formula  symmetry  system  method  remark  result
LaTaRu  P4/nmm  99Ru Mössbauer spectrum  DFT (r2SCAN)  -  Ru Mössbauer isomer shift with respect to ruthenium metal 0.32 mm/s; Mössbauer quadrupole coupling of ruthenium 0.18 mm/s; electric field gradient (EFG) V$_{zz}$ at ruthenium nuclei 2.35 ×10²¹ V/m²; asymmetry parameter η of the Ru EFG tensor 0.00
ScSrBS$_{4}$  #11  -  r2SCAN shifted to the HSE06 gap  -  calculated onset energy in excess of the band gap E$_{g}$ 0.60 eV; direct absorption edge (α = 10 μm⁻¹) 3.75 eV; direct optical absorption coefficient α at λ = 589 nm 0.00 per μm; maximum theoretical PV efficiency for a 0.5-micrometer-thick absorber (direct absorption only) 6.6 %
SnZnMgF$_{6}$  #149  -  DFT (r2SCAN)  -  B/G ratio 3.04; longitudinal speed of sound 5.03 km/s; shear-wave speed c$_{s}$ 2.41 km/s; mean acoustic wave velocity 2.71 km/s; Debye temperature θ$_{D}$ 336 K; theoretical minimum κ$_{L}$ 0.95 W/(m·K)
CrTlGe$_{2}$Br$_{8}$  #147  -  r2SCAN+U+rVV10  -  magnetic moment per atom 0.25 μB/atom
LaSb$_{2}$  #64  -  r2SCAN+rVV10  -  La 5d projected DOS at the Fermi level (states/eV per La atom) 0.14; La 4f projected DOS at the Fermi level (states/eV per La atom) 0.056; Sb 5s projected DOS at the Fermi level (states/eV per Sb atom) 0.019; Sb 5p projected DOS at the Fermi level (states/eV per Sb atom) 0.28
MnZn$_{2}$Te$_{3}$  #156  -  r2SCAN+rVV10  -  magnitude of m$_{s}$(Mn) with SOC 4.31 μB
AcSr$_{2}$NaTe$_{4}$  #10  -  r2SCAN+rVV10 shifted to the HSE06 gap  -  long-wavelength refractive index 2.41; high-frequency dielectric constant 5.82; real refractive index (589 nm) 2.63; birefringence Δn at long wavelengths 0.055; refractive-index anisotropy at 589 nm 0.070; direct absorption edge (α = 1 μm⁻¹) 2.76 eV
Y2Ru5SiB2  P4/mbm  -  DFT (r2SCAN)  -  per-atom electron population of the occupied Y(4d) states 2.1; DOS-weighted average of E − E$_{F}$ over occupied Y 4d states -2.61 eV; per-atom electron population of the occupied Ru(4d) states 7.3; DOS-weighted average of E − E$_{F}$ over occupied Ru 4d states -2.23 eV; per-atom electron population of the occupied Si(3p) states 2.7; DOS-weighted average of E − E$_{F}$ over occupied Si 3p states -3.62 eV
Mg3MnCo8  R3m  -  DFT (r2SCAN)  -  mean Mg Bader volume 5.5 Å³; mean Mn Bader volume 13.6 Å³; mean Co Bader volume 15.7 Å³
NdNiP  P63/mmc  -  DFT (r2SCAN)  -  R(450 nm) 29 %; R(550 nm) 34 %; R(633 nm) 40 %; R(650 nm) 43 %
SrHClF2  P21/m  -  r2SCAN with spin–orbit coupling  -  hole-band spin splitting 0.00 meV; k-linear spin-splitting coefficient of the valence band 0.00 eV Å; SOC-induced conduction-band spin splitting 0.00 meV; spin-splitting coefficient α$_{CB}$ 0.00 eV Å
SrTeO$_{4}$  #60  -  DFT (r2SCAN)  -  electric field gradient (EFG) V$_{zz}$ at strontium nuclei 5.84 ×10²¹ V/m²; asymmetry parameter η of the Sr EFG tensor 0.95; magnitude of the Sr quadrupole coupling constant 43.1 MHz; highest Sr NQR frequency 6.62 MHz; electric field gradient (EFG) V$_{zz}$ at tellurium nuclei 10.4 ×10²¹ V/m²; asymmetry parameter η of the Te EFG tensor 0.61
Sn6NiHo2  Cmmm  -  DFT (r2SCAN)  -  avg. Bader charge (Ho) 1.45 e; avg. Bader charge (Ni) -0.53 e; avg. Bader charge (Sn) -0.39 e
AlIn$_{2}$Au$_{4}$Sr  #166  -  DFT (r2SCAN)  -  per-atom electron population of the occupied Al(3p) states 2.3; DOS-weighted average of E − E$_{F}$ over occupied Al 3p states -4.63 eV
TlCuSe$_{2}$O$_{8}$  #148  -  DFT (r2SCAN)  -  magnetic moment per atom 0.17 μB/atom
C$_{26}$H$_{26}$O$_{8}$  #2  -  r2SCAN+rVV10  -  m$_{h}$* (∥ a) 12 m_0; hole effective mass m$_{h}$* at 5° from [010] 38 m_0
CaY8  I4/mmm  -  DFT (r2SCAN)  -  electron population outside the atomic regions per formula unit 0.73
Bi$_{2}$Au$_{6}$Ba  #71  -  r2SCAN+rVV10  -  Re(ε) at 633 nm -2.5; Im(ε) at 633 nm 24
PbNaK$_{2}$F$_{6}$  #14  -  DFT (r2SCAN)  -  electron DOS effective mass 3.2 m_0; conduction band effective density of states N$_{c}$ at room temperature 1.4e+20 cm^-3; m$_{h}$* 8.4 m_0; hole density-of-states effective mass 7.6 m_0; effective DOS N$_{v}$ (T = 300 K) 5.3e+20 cm^-3; spacing between the uppermost valence band and the next one of like spin 2.88 eV
Sn$_{2}$LaNaSe$_{4}$  #10  -  r2SCAN+rVV10  -  hole effective mass m$_{h}$* at 9° from [001] 0.34 m_0; effective mass of holes at 9° to the bc-plane normal 0.64 m_0; b-axis hole effective mass 1.6 m_0
CuCaAs  #194  -  DFT (r2SCAN)  -  heat of formation -0.95 eV per atom
BaSbI  #63  -  r2SCAN+rVV10  -  λ at the reflectance dip 500 nm; reflectance R(λ$_{dip}$) 11 %
Ba$_{2}$InO$_{7}$H$_{7}$  #15  -  hybrid DFT (HSE06)  -  calculated E$_{g}$ (direct) 5.45 eV; calculated E$_{g}$^SOC 5.43 eV
InRuNiZr  #216  99Ru Mössbauer spectrum  DFT (r2SCAN)  -  Ru Mössbauer isomer shift with respect to ruthenium metal -0.31 mm/s; Mössbauer quadrupole coupling of ruthenium 0.00 mm/s
CaMnTi$_{8}$P$_{12}$O$_{48}$  #148  -  r2SCAN+U  -  magnetic moment at the Mn site 4.36 μB
SnAlPd$_{4}$  #62  -  DFT (r2SCAN)  -  Drude plasma frequency 4.91 eV; root-mean-square Fermi velocity 6.76 ×10⁵ m/s; λ × ρ$_{0}$ 14.5 ×10⁻¹⁶ Ω m²; ħω_p,min 4.50 eV; largest intraband plasma frequency 5.43 eV; ρ × λ (best axis) 11.2 ×10⁻¹⁶ Ω m²
SnRh$_{4}$Sr$_{2}$Ge$_{3}$  #115  -  DFT (r2SCAN)  -  Sr 4d projected DOS at the Fermi level (states/eV per Sr atom) 0.38; Rh 4d projected DOS at the Fermi level (states/eV per Rh atom) 0.44; Sn 5s projected DOS at the Fermi level (states/eV per Sn atom) 0.046; Sn 5p projected DOS at the Fermi level (states/eV per Sn atom) 0.47; Ge 4s projected DOS at the Fermi level (states/eV per Ge atom) 0.035; Ge 4p projected DOS at the Fermi level (states/eV per Ge atom) 0.39
Ag$_{2}$La$_{2}$O$_{2}$SeS  #99  -  DFT (r2SCAN)  -  electron effective mass in the ab plane 0.34 m_0; electron mass parallel to the c-axis 0.42 m_0
Rb$_{3}$Cs$_{2}$Br$_{3}$F$_{2}$  #139  -  r2SCAN+rVV10  -  calculated E$_{g}$ (direct) 4.57 eV
BaYMg4  F-43m  -  DFT (r2SCAN)  -  Fermi-level density of states 0.66 per eV per atom
GaAsO$_{3}$  #8  -  DFT (r2SCAN)  elastically unstable  second-order elastic constant C$_{11}$ 108 GPa; second-order elastic constant C$_{12}$ 35.9 GPa; second-order elastic constant C$_{13}$ 101 GPa; second-order elastic constant C$_{22}$ 232 GPa; second-order elastic constant C$_{23}$ 125 GPa; second-order elastic constant C$_{33}$ 144 GPa
CaPd3Al5  Cmcm  -  DFT (r2SCAN)  -  Ca 3d projected DOS at the Fermi level (states/eV per Ca atom) 0.33; Pd 4d projected DOS at the Fermi level (states/eV per Pd atom) 0.15; Al 3p projected DOS at the Fermi level (states/eV per Al atom) 0.32